Computed values

compound & symmetry & case & theory & remark & result \\
\hline
Cr3Si-type NiV3 & - & Bi_V defect, 1 out of 24 & r2SCAN+SOC & - & density of states within about 0.4 eV of the Fermi level 1.179 states/eV per atom \\
AlAu3Y4 & Pmm2 & Cd_Au defect (site 1 of 3), 1 out of 12 & HSE06 & - & density of states within about 0.4 eV of the Fermi level 0.654 states/eV per atom \\
ZrIr2In & I4/mmm & Al substituting for In, 1 in 8 & r²SCAN & - & density of states within about 0.4 eV of the Fermi level 0.234 states/eV per atom \\
CsCl-type RhIn & Pm-3m & Hf substituting for Rh, 1 in 16 & r2SCAN+SOC & - & density of states within about 0.4 eV of the Fermi level 0.498 states/eV per atom \\
Au4Ti3 & I4/mmm & - & GGA-PBEsol & - & density of states within about 0.4 eV of the Fermi level 0.651 states/eV per atom; spin polarisation near the Fermi level 6.62 %; largest spin moment on one atom 0.217 μB \\
MoW2TaP4 & P3m1 & Sb_P defect (next to 3 Mo and 3 W), 1 out of 16 & GGA-PBEsol & - & density of states within about 0.4 eV of the Fermi level 0.421 states/eV per atom \\
In3Fe2Hf3 & P31m & Sn_In defect, 1 out of 9 & HSE06 & - & density of states within about 0.4 eV of the Fermi level 0.528 states/eV per atom \\
cubic perovskite FeBaO3 & - & - & PBEsol+SOC & - & density of states within about 0.4 eV of the Fermi level 0.275 states/eV per atom; largest spin moment on one atom 2.849 μB; largest orbital moment on one atom, in size 0.030 μB \\
Cu6InO8 & I4/mmm & - & r²SCAN & - & density of states within about 0.4 eV of the Fermi level 0.434 states/eV per atom \\
Ta2ZrN4 & Cmcm & - & GGA-PBEsol & - & density of states within about 0.4 eV of the Fermi level 0.376 states/eV per atom \\
In7CrNi8 & I4/mmm & close dopant pair & r²SCAN & - & density of states within about 0.4 eV of the Fermi level 0.532 states/eV per atom; spin polarisation near the Fermi level -1.87 %; net spin moment of the cell 8.861 μB; largest spin moment on one atom 3.442 μB \\
Ga5Mg & R32 & neutral V_Ga defect (next to 10 Ga and 2 Mg), 24 atoms per supercell & OFR2 & - & density of states within about 0.4 eV of the Fermi level 0.384 states/eV per atom \\
Cd2Zn2Pd4Pt3NiSc4 & Fmm2 & - & GGA-PBEsol & - & density of states within about 0.4 eV of the Fermi level 0.434 states/eV per atom; energy of mixing from Sc2Pt2Pd2ZnCd and Sc2Ni2Pd2ZnCd in the P-4m2 structure 2.355 meV/atom \\
yttrium hexaboride & Pm-3m & - & HSE06 & - & density of states within about 0.4 eV of the Fermi level 0.106 states/eV per atom \\
GaCo3Fe2 & P-3m1 & - & HSE06 & - & density of states within about 0.4 eV of the Fermi level 0.374 states/eV per atom; spin polarisation near the Fermi level -32.97 %; largest spin moment on one atom 3.221 μB \\
TiZr3N4 & Cmmm & neutral N_i defect, 32 atoms per supercell & GGA-PBEsol & - & density of states within about 0.4 eV of the Fermi level 0.328 states/eV per atom \\
RuRhPt2Al4 & P4mm & - & HSE06 & - & density of states within about 0.4 eV of the Fermi level 0.203 states/eV per atom \\
Zn9Ag2Ca & C2/m & neutral V_Zn defect (site 2 of 3), 36 atoms per supercell & r²SCAN & - & density of states within about 0.4 eV of the Fermi level 0.271 states/eV per atom \\
CaAuAl2 & Cmcm & - & HSE12 & - & density of states within about 0.4 eV of the Fermi level 0.250 states/eV per atom \\
SnZn5La2 & P2_1/m & neutral Zn_Sn defect, 32 atoms per supercell & HSE06 & - & density of states within about 0.4 eV of the Fermi level 0.442 states/eV per atom \\
ZnRhSb & F-43m & neutral V_Rh defect, 24 atoms per supercell & HISS & - & density of states within about 0.4 eV of the Fermi level 0.429 states/eV per atom \\
CuAg2 & P4/mmm & neutral He_i defect, 24 atoms per supercell & HSE06 & - & density of states within about 0.4 eV of the Fermi level 0.205 states/eV per atom \\
Ga4Ru2CoFe & I4mm & - & GGA-PBEsol & - & density of states within about 0.4 eV of the Fermi level 0.796 states/eV per atom; spin polarisation near the Fermi level -25.43 %; largest spin moment on one atom 1.032 μB; energy of mixing from FeCo3Ga4 and FeRu3Ga4 in the P4/mmm structure 3.531 meV/atom \\
Pt9CrNb2 & P4/mmm & - & r2SCAN+rVV10 & - & density of states within about 0.4 eV of the Fermi level 0.509 states/eV per atom; spin polarisation near the Fermi level 31.66 %; largest spin moment on one atom 3.660 μB \\
NbTaCr2C4 & R-3m & Zr_Nb defect, 1 out of 4 & r²SCAN & - & density of states within about 0.4 eV of the Fermi level 0.357 states/eV per atom; spin polarisation near the Fermi level 30.58 %; largest spin moment on one atom 2.303 μB \\
Al2NiRh & P4/mmm & - & HSE03 & doubtful: the average over energy may be far from the value at the Fermi level itself, and can even change the other way & density of states within about 0.4 eV of the Fermi level 0.397 states/eV per atom \\
Pd2CuIn & P4/mmm & Li substituting for Cu, 1 in 8 & HSE06 & - & density of states within about 0.4 eV of the Fermi level 0.205 states/eV per atom \\
Zr3YN4 & Pm-3m & neutral C_i defect, 32 atoms per supercell & GGA-PBEsol & - & density of states within about 0.4 eV of the Fermi level 0.256 states/eV per atom \\
Y2Mg9Sr & C2/m & - & optB88-vdW & - & density of states within about 0.4 eV of the Fermi level 0.768 states/eV per atom \\
V2Ir3Al & P4/mmm & - & HSE12s & - & density of states within about 0.4 eV of the Fermi level 0.567 states/eV per atom \\
Al8Mo2Ti & Cm & - & r²SCAN & - & density of states within about 0.4 eV of the Fermi level 0.405 states/eV per atom \\
InIr2Mg & Fm-3m & - & OFR2 & - & density of states within about 0.4 eV of the Fermi level 0.355 states/eV per atom \\